Computed values

r2SCAN predicts that LaIn2Al2 (I4/mmm) has a heat of formation of -0.33 eV/atom.
BLYP gives Ti3Cu2 (I4/mmm) a heat of formation of -0.09 eV/atom.
SCAN gives cubic VCo (Pm-3m, no. 221) a heat of formation of -0.22 eV/atom.
HSE06 gives trigonal Al4N2PAs (P3m1, no. 156) (remark: doubtful: it includes the strain energy of another functional's geometry) a heat of formation of -0.71 eV/atom.
HSE06 predicts that Zr2BTe (P63/mmc) has a heat of formation of -0.98 eV/atom.
r2SCAN predicts that In3AlP2Sb2 (Cmm2) has a heat of formation of -0.29 eV/atom.
PBEsol gives TaAg2In (P4mm) a heat of formation of 0.11 eV/atom.
HSE06 gives Hg2SnGeAs4 (I-4) a heat of formation of -0.05 eV/atom.
PBEsol gives cubic CsTaF6 (Fm-3m, no. 225) a heat of formation of -3.28 eV/atom.
PET-OMat-S (machine-learned potential) predicts that Co2RuSi2 (I4/mmm) has a heat of formation of -0.15 eV/atom.
r2SCAN predicts that MgCd2SSe2 (Immm) has a heat of formation of -0.95 eV/atom.
r2SCAN gives tetragonal Pd3PtSi2 (I-42d, no. 122) a heat of formation of -0.68 eV/atom.